Relaxed structures from a DFT study of the N vacancy at the perfect screw dislocation in BN (F-43m)

They can include metastable forms and reference structures, such as a clean host or a free molecule. Learned potentials proposed many of the starting structures, and made any amorphous part.

The defect in the perfect supercell (B288N287, charge +1), relaxed in r2SCAN:
575
Lattice="13.2641 -12.5055 0 13.2641 12.5055 0 0 0 10.2107" pbc="T T T"
N 13.267 -10.942 0
B 14.743 -10.42 0
N 10.319 -8.861 0
N 14.742 -8.857 0
B 11.794 -8.337 0
B 16.215 -8.337 0
N 7.371 -6.777 0
N 11.794 -6.775 0
N 16.217 -6.772 0
B 8.845 -6.254 0
B 13.267 -6.253 0
B 17.688 -6.253 0.001
N 8.845 -4.692 0
N 13.268 -4.689 0
N 17.694 -4.686 -0.001
B 5.897 -4.17 0
B 10.319 -4.17 0
B 14.74 -4.168 0
B 19.162 -4.17 0.005
N 5.897 -2.607 0
N 10.319 -2.607 0
N 14.742 -2.604 0
B 2.952 -2.084 0
B 7.371 -2.087 0
B 11.792 -2.085 0
B 16.212 -2.081 -0.001
N 2.95 -0.521 0
N 7.371 -0.523 0
N 11.792 -0.521 0
N 16.213 -0.519 0
N 25.056 -0.52 -0.001
B 0.009 0.004 0.001
B 4.425 -0.001 0
B 8.844 -0.003 0
B 13.264 0.001 0
B 17.681 0.005 0
B 22.11 0 0.004
N 4.424 1.563 0
N 8.844 1.562 0
N 13.264 1.564 0
N 17.685 1.563 0
N 22.107 1.556 -0.001
B 5.898 2.081 0
B 10.317 2.082 0
B 14.736 2.086 0
B 19.157 2.085 -0.001
B 23.584 2.084 0.001
N 5.898 3.647 0
N 10.316 3.648 0
N 14.737 3.649 0
N 19.16 3.644 0
B 7.37 4.161 0.001
B 11.791 4.168 0
B 16.211 4.17 0
B 20.634 4.168 0
N 7.37 5.732 -0.001
N 11.789 5.734 0
N 16.211 5.732 0
B 8.842 6.238 0
B 13.265 6.253 0
B 17.686 6.253 0
N 13.263 7.818 0
N 17.686 7.815 0
B 14.741 8.338 0
N 14.739 9.901 0
B 11.806 10.428 0
B 20.588 -2.051 0.077
B 12.532 -10.419 1.277
N 12.53 -8.858 1.276
N 16.952 -8.858 1.276
B 9.582 -8.337 1.276
B 14.005 -8.336 1.276
N 9.582 -6.776 1.276
N 14.005 -6.773 1.276
N 18.425 -6.773 1.276
B 6.633 -6.254 1.276
B 11.056 -6.253 1.276
B 15.478 -6.253 1.276
N 6.634 -4.692 1.276
N 11.057 -4.691 1.276
N 15.48 -4.688 1.276
N 19.897 -4.687 1.276
B 8.108 -4.17 1.276
B 12.53 -4.169 1.276
B 16.95 -4.168 1.277
B 21.364 -4.169 1.276
N 3.686 -2.606 1.276
N 8.108 -2.607 1.276
N 12.53 -2.605 1.276
N 16.954 -2.603 1.275
N 21.369 -2.603 1.259
B 5.161 -2.086 1.276
B 9.582 -2.086 1.276
B 14.002 -2.083 1.276
B 18.415 -2.077 1.287
B 22.844 -2.076 1.276
N 0.739 -0.52 1.276
N 5.16 -0.522 1.276
N 9.581 -0.522 1.276
N 14.002 -0.52 1.276
N 18.423 -0.52 1.277
N 22.844 -0.521 1.276
B 2.216 0.001 1.277
B 6.634 -0.003 1.276
B 11.054 -0.001 1.276
B 15.472 0.003 1.276
B 19.888 0.007 1.287
B 24.322 0.004 1.279
N 2.214 1.563 1.276
N 6.634 1.562 1.276
N 11.054 1.563 1.276
N 15.474 1.564 1.276
N 19.897 1.56 1.275
N 24.319 1.563 1.276
B 3.688 2.083 1.277
B 8.107 2.081 1.277
B 12.527 2.084 1.276
B 16.946 2.087 1.276
B 21.372 2.085 1.277
N 8.107 3.647 1.276
N 12.526 3.649 1.276
N 16.948 3.648 1.276
N 21.371 3.644 1.276
B 5.16 4.166 1.277
B 9.579 4.165 1.276
B 14 4.17 1.276
B 18.422 4.169 1.276
N 9.577 5.736 1.274
N 13.999 5.734 1.276
N 18.423 5.73 1.276
B 6.631 6.249 1.279
B 11.054 6.253 1.275
B 15.475 6.253 1.276
N 11.048 7.821 1.272
N 15.474 7.817 1.276
B 12.528 8.338 1.275
B 16.95 8.337 1.276
N 12.524 9.902 1.274
B 14.005 10.424 1.276
N 23.576 -2.602 2.549
N 8.839 7.821 2.549
N 13.267 -10.942 2.553
B 14.742 -10.421 2.553
N 10.319 -8.859 2.553
N 14.741 -8.858 2.553
B 11.794 -8.336 2.553
B 16.214 -8.338 2.553
N 7.371 -6.776 2.553
N 11.794 -6.774 2.553
N 16.215 -6.773 2.553
B 8.845 -6.254 2.553
B 13.267 -6.253 2.553
B 17.686 -6.254 2.553
N 8.845 -4.691 2.553
N 13.268 -4.689 2.552
N 17.688 -4.688 2.553
B 5.897 -4.17 2.553
B 10.319 -4.17 2.553
B 14.739 -4.168 2.553
B 19.157 -4.17 2.555
N 5.897 -2.607 2.553
N 10.319 -2.607 2.553
N 14.741 -2.604 2.552
N 19.16 -2.602 2.553
B 2.95 -2.084 2.553
B 7.371 -2.086 2.553
B 11.792 -2.085 2.553
B 16.21 -2.081 2.554
B 20.624 -2.076 2.562
N 2.949 -0.521 2.553
N 7.371 -0.522 2.553
N 11.792 -0.521 2.553
N 16.212 -0.519 2.553
N 20.632 -0.52 2.552
N 25.055 -0.519 2.552
B 0.004 0.002 2.553
B 4.425 -0.001 2.553
B 8.844 -0.002 2.553
B 13.263 0.001 2.553
B 17.68 0.005 2.555
B 22.109 0.005 2.555
N 4.424 1.563 2.553
N 8.844 1.563 2.553
N 13.264 1.564 2.553
N 17.685 1.564 2.553
N 22.108 1.562 2.553
B 5.897 2.082 2.553
B 10.317 2.083 2.553
B 14.736 2.086 2.553
B 19.157 2.087 2.554
B 23.584 2.087 2.553
N 5.897 3.647 2.553
N 10.315 3.65 2.553
N 14.737 3.649 2.553
N 19.16 3.646 2.552
B 7.369 4.166 2.553
B 11.789 4.169 2.553
B 16.21 4.17 2.553
B 20.634 4.169 2.553
N 7.369 5.733 2.552
N 11.787 5.735 2.552
N 16.211 5.732 2.553
B 8.84 6.253 2.553
B 13.263 6.254 2.553
B 17.686 6.253 2.553
N 13.261 7.819 2.552
N 17.686 7.815 2.553
B 10.315 8.34 2.552
B 14.738 8.338 2.553
N 14.737 9.901 2.553
B 11.791 10.425 2.553
B 12.531 -10.419 3.829
N 12.53 -8.858 3.829
N 16.951 -8.858 3.829
B 9.582 -8.336 3.829
B 14.004 -8.336 3.829
N 9.582 -6.775 3.829
N 14.004 -6.774 3.829
N 18.424 -6.773 3.829
B 6.633 -6.254 3.829
B 11.056 -6.253 3.829
B 15.477 -6.253 3.829
N 6.634 -4.691 3.829
N 11.057 -4.69 3.829
N 15.478 -4.689 3.829
N 19.896 -4.687 3.829
B 8.108 -4.17 3.829
B 12.53 -4.168 3.829
B 16.948 -4.168 3.829
B 21.366 -4.168 3.829
N 3.685 -2.606 3.829
N 8.108 -2.607 3.829
N 12.53 -2.605 3.829
N 16.95 -2.603 3.829
N 21.368 -2.602 3.829
B 5.161 -2.086 3.829
B 9.582 -2.086 3.829
B 14.001 -2.083 3.829
B 18.416 -2.08 3.829
B 22.844 -2.079 3.829
N 0.738 -0.52 3.829
N 5.16 -0.522 3.829
N 9.581 -0.522 3.829
N 14.002 -0.52 3.829
N 18.421 -0.519 3.829
N 22.843 -0.519 3.829
B 2.214 0 3.829
B 6.634 -0.002 3.829
B 11.054 -0.001 3.829
B 15.472 0.003 3.829
B 19.892 0.006 3.829
B 24.321 0.004 3.829
N 2.213 1.563 3.829
N 6.634 1.562 3.829
N 11.053 1.564 3.829
N 15.474 1.565 3.829
N 19.896 1.563 3.829
N 24.319 1.564 3.829
B 3.688 2.083 3.829
B 8.107 2.082 3.829
B 12.526 2.085 3.829
B 16.946 2.087 3.829
B 21.371 2.087 3.829
N 8.106 3.648 3.829
N 12.526 3.65 3.829
N 16.948 3.648 3.829
N 21.371 3.646 3.829
B 5.16 4.166 3.829
B 9.579 4.168 3.829
B 14 4.17 3.829
B 18.422 4.169 3.829
N 9.577 5.736 3.829
N 13.999 5.734 3.829
N 18.423 5.73 3.829
B 6.631 6.251 3.829
B 11.052 6.255 3.829
B 15.474 6.254 3.829
N 11.049 7.82 3.829
N 15.473 7.817 3.829
B 12.526 8.339 3.829
B 16.95 8.337 3.829
N 12.524 9.903 3.829
B 14.003 10.423 3.829
N 13.267 -10.942 5.105
B 14.742 -10.421 5.105
N 10.319 -8.859 5.105
N 14.741 -8.858 5.105
B 11.794 -8.336 5.105
B 16.214 -8.338 5.105
N 7.371 -6.776 5.106
N 11.794 -6.774 5.105
N 16.215 -6.773 5.105
B 8.845 -6.254 5.105
B 13.267 -6.253 5.105
B 17.686 -6.254 5.105
N 8.845 -4.691 5.105
N 13.268 -4.689 5.106
N 17.688 -4.688 5.105
B 5.897 -4.17 5.105
B 10.319 -4.17 5.105
B 14.739 -4.168 5.105
B 19.157 -4.17 5.103
N 5.897 -2.607 5.105
N 10.319 -2.607 5.105
N 14.741 -2.604 5.106
N 19.16 -2.603 5.106
N 23.576 -2.602 5.109
B 2.95 -2.084 5.105
B 7.371 -2.086 5.105
B 11.792 -2.085 5.105
B 16.21 -2.081 5.104
B 20.624 -2.076 5.096
N 2.949 -0.521 5.105
N 7.371 -0.522 5.105
N 11.792 -0.521 5.105
N 16.212 -0.519 5.105
N 20.632 -0.52 5.106
N 25.055 -0.519 5.106
B 0.004 0.002 5.105
B 4.425 -0.001 5.105
B 8.844 -0.002 5.105
B 13.263 0.001 5.105
B 17.68 0.005 5.103
B 22.109 0.005 5.103
N 4.424 1.563 5.105
N 8.844 1.563 5.105
N 13.264 1.564 5.105
N 17.685 1.564 5.105
N 22.108 1.563 5.105
B 5.897 2.082 5.105
B 10.317 2.083 5.105
B 14.736 2.086 5.105
B 19.157 2.087 5.104
B 23.584 2.087 5.105
N 5.897 3.647 5.105
N 10.315 3.65 5.106
N 14.737 3.649 5.105
N 19.16 3.646 5.106
B 7.369 4.166 5.105
B 11.789 4.169 5.106
B 16.21 4.17 5.105
B 20.634 4.169 5.105
N 7.369 5.733 5.106
N 11.787 5.735 5.106
N 16.211 5.732 5.105
B 8.84 6.253 5.105
B 13.263 6.254 5.106
B 17.686 6.253 5.105
N 8.839 7.821 5.109
N 13.261 7.819 5.106
N 17.686 7.815 5.105
B 10.315 8.34 5.106
B 14.738 8.338 5.106
N 14.737 9.901 5.106
B 11.791 10.425 5.105
B 12.532 -10.419 6.381
N 12.53 -8.858 6.382
N 16.952 -8.858 6.382
B 9.582 -8.337 6.382
B 14.005 -8.336 6.382
N 9.582 -6.776 6.382
N 14.005 -6.773 6.382
N 18.425 -6.773 6.382
B 6.633 -6.254 6.382
B 11.056 -6.253 6.382
B 15.478 -6.253 6.382
N 6.634 -4.692 6.382
N 11.057 -4.691 6.382
N 15.48 -4.688 6.382
N 19.897 -4.687 6.382
B 8.108 -4.17 6.382
B 12.53 -4.169 6.382
B 16.95 -4.168 6.381
B 21.364 -4.169 6.382
N 3.686 -2.606 6.382
N 8.108 -2.607 6.382
N 12.53 -2.605 6.382
N 16.953 -2.603 6.383
N 21.369 -2.603 6.4
B 5.161 -2.086 6.382
B 9.582 -2.086 6.382
B 14.002 -2.083 6.382
B 18.415 -2.077 6.371
B 22.844 -2.076 6.382
N 0.739 -0.52 6.382
N 5.16 -0.522 6.382
N 9.581 -0.522 6.382
N 14.002 -0.52 6.382
N 18.423 -0.52 6.381
N 22.844 -0.521 6.382
B 2.216 0.001 6.381
B 6.634 -0.003 6.382
B 11.054 -0.001 6.382
B 15.472 0.003 6.382
B 19.888 0.007 6.371
B 24.322 0.004 6.379
N 2.214 1.563 6.382
N 6.634 1.562 6.382
N 11.054 1.564 6.382
N 15.474 1.564 6.382
N 19.897 1.56 6.383
N 24.32 1.563 6.382
B 3.688 2.083 6.381
B 8.107 2.081 6.381
B 12.527 2.084 6.382
B 16.946 2.087 6.382
B 21.372 2.085 6.381
N 8.107 3.647 6.382
N 12.526 3.649 6.382
N 16.948 3.648 6.382
N 21.371 3.644 6.382
B 5.16 4.166 6.381
B 9.579 4.165 6.382
B 14 4.17 6.382
B 18.422 4.169 6.382
N 9.577 5.736 6.384
N 13.999 5.734 6.382
N 18.423 5.73 6.382
B 6.631 6.249 6.379
B 11.053 6.253 6.383
B 15.475 6.253 6.382
N 11.048 7.821 6.386
N 15.474 7.817 6.382
B 12.528 8.338 6.383
B 16.95 8.337 6.382
N 12.524 9.903 6.384
B 14.005 10.424 6.382
B 20.588 -2.051 7.582
N 13.267 -10.942 7.658
B 14.743 -10.42 7.658
N 10.319 -8.861 7.658
N 14.742 -8.857 7.658
B 11.794 -8.337 7.658
B 16.215 -8.337 7.658
N 7.371 -6.777 7.658
N 11.794 -6.775 7.658
N 16.217 -6.772 7.658
B 8.845 -6.254 7.658
B 13.267 -6.253 7.658
B 17.688 -6.253 7.657
N 8.845 -4.692 7.658
N 13.268 -4.689 7.658
N 17.694 -4.686 7.659
B 5.897 -4.17 7.658
B 10.319 -4.17 7.658
B 14.74 -4.168 7.658
B 19.162 -4.17 7.653
N 5.897 -2.607 7.658
N 10.319 -2.607 7.658
N 14.742 -2.604 7.658
N 19.177 -2.603 7.667
N 23.564 -2.603 7.668
B 2.952 -2.084 7.658
B 7.371 -2.087 7.658
B 11.792 -2.085 7.658
B 16.212 -2.081 7.659
N 2.95 -0.521 7.658
N 7.371 -0.523 7.658
N 11.792 -0.521 7.658
N 16.213 -0.519 7.658
N 20.639 -0.536 7.667
N 25.056 -0.52 7.659
B 0.009 0.004 7.657
B 4.425 -0.001 7.658
B 8.844 -0.003 7.658
B 13.264 0.001 7.658
B 17.681 0.005 7.658
B 22.11 0 7.654
N 4.424 1.563 7.658
N 8.844 1.562 7.658
N 13.264 1.564 7.658
N 17.685 1.563 7.658
N 22.108 1.556 7.659
B 5.898 2.081 7.658
B 10.317 2.082 7.658
B 14.736 2.086 7.658
B 19.157 2.085 7.659
B 23.584 2.085 7.657
N 5.897 3.647 7.658
N 10.316 3.648 7.658
N 14.737 3.649 7.658
N 19.16 3.644 7.658
B 7.37 4.161 7.657
B 11.791 4.168 7.658
B 16.211 4.17 7.658
B 20.634 4.168 7.658
N 7.37 5.732 7.659
N 11.789 5.734 7.659
N 16.211 5.732 7.658
B 8.842 6.238 7.659
B 13.265 6.253 7.658
B 17.686 6.253 7.658
N 8.836 7.833 7.668
N 13.263 7.818 7.659
N 17.686 7.815 7.658
B 10.319 8.337 7.663
B 14.74 8.338 7.658
N 14.739 9.901 7.658
B 11.806 10.428 7.659
B 12.534 -10.419 8.934
N 12.53 -8.859 8.934
N 16.953 -8.857 8.934
B 9.582 -8.338 8.934
B 14.005 -8.336 8.934
N 9.582 -6.777 8.934
N 14.006 -6.773 8.934
N 18.428 -6.771 8.934
B 6.633 -6.254 8.934
B 11.056 -6.254 8.934
B 15.478 -6.252 8.934
N 6.634 -4.692 8.934
N 11.057 -4.691 8.934
N 15.481 -4.688 8.934
N 19.908 -4.673 8.934
B 21.369 -4.264 8.934
B 8.108 -4.17 8.934
B 12.53 -4.169 8.934
B 16.952 -4.167 8.934
N 3.686 -2.606 8.934
N 8.108 -2.607 8.934
N 12.53 -2.605 8.934
N 16.957 -2.603 8.934
B 5.161 -2.086 8.934
B 9.582 -2.086 8.934
B 14.002 -2.083 8.934
B 18.422 -2.076 8.934
B 22.935 -2.05 8.934
N 0.74 -0.52 8.934
N 5.161 -0.522 8.934
N 9.581 -0.522 8.934
N 14.002 -0.52 8.934
N 18.424 -0.521 8.934
N 22.834 -0.536 8.934
B 2.217 0.001 8.934
B 6.635 -0.003 8.934
B 11.054 -0.001 8.934
B 15.473 0.003 8.934
B 19.89 0 8.934
B 24.334 0.006 8.934
N 2.214 1.564 8.934
N 6.634 1.562 8.934
N 11.054 1.563 8.934
N 15.474 1.564 8.934
N 19.898 1.556 8.934
N 24.318 1.56 8.934
B 3.689 2.083 8.934
B 8.107 2.08 8.934
B 12.527 2.084 8.934
B 16.946 2.087 8.934
B 21.371 2.083 8.934
N 8.107 3.646 8.934
N 12.526 3.649 8.934
N 16.948 3.647 8.934
N 21.371 3.643 8.934
B 5.161 4.165 8.934
B 9.581 4.162 8.934
B 14.001 4.169 8.934
B 18.422 4.169 8.934
N 9.578 5.733 8.934
N 14 5.733 8.934
N 18.423 5.73 8.934
B 6.633 6.237 8.934
B 11.056 6.251 8.934
B 15.476 6.253 8.934
N 11.052 7.819 8.934
N 15.475 7.817 8.934
B 12.532 8.336 8.934
B 16.951 8.337 8.934
N 12.527 9.903 8.934
B 14.009 10.424 8.934
N 19.177 -2.604 10.202
N 23.564 -2.603 10.201
N 20.639 -0.536 10.201
N 8.837 7.833 10.201
B 10.319 8.337 10.206
